DFT results

* wurtzite AlN in P63mc, Li on Al's site, charge +1, spin 3/2, about C3v symmetry, nucleus: Al with 4 N at 1.87 to 1.92 Å, 1.92 Å from the atom with the most spin, mean of 3 alike: PBEsol on HSE06 geometries (remark: the isotropic part lacks core polarization) isotropic component of the aluminum-27 hyperfine interaction -6.35 MHz, ²⁷Al anisotropic hyperfine constant b (A∥ = a + 2b) 0.50 MHz
* α-aluminum oxide in R-3c, rhombohedral, V_Al-Ga_Al associate, charge -2, spin 1/2, about C1 symmetry, nucleus: Al with 6 O at 1.86 to 1.94 Å, 1.89 Å from the atom with the most spin: PBEsol on HSE06 geometries (remark: the isotropic part lacks core polarization) isotropic component of the aluminum-27 hyperfine interaction -15.4 MHz, ²⁷Al anisotropic hyperfine constant b (A∥ = a + 2b) 0.74 MHz